compound, space group, functional, remark, mixing energy relative to Ag2InBSe4 and Au2InBSe4 in the I-4 structure [meV per atom]
AgAuInBSe4, I-4, SCAN+rVV10, doubtful: the cell and its end members may not have kept one structure, -3.243